Calculated properties

| Formula | System | Functional | Remark | O K-edge XANES peak height (absolute cross section, peak 1 of 2) [Mb] | O K-edge absorption cross section at the 2nd of 2 peaks [Mb] |
|---|---|---|---|---|---|
| amorphous phase of InGaZnO4 (3 K/ps quench) | O atom (neighbours Ga at 1.82 Å (which has 4 O), Ga at 1.83 Å (4 O), Zn at 2.00 Å (4 O)), non-defective cell, melt-quench realization 7, spectrum broadened by 1 eV, photon energies calibrated using the experimental ZnO peak | r2SCAN with half a core hole | not checked against measurements; a learned potential made the glass | 1.04 | 1.08 |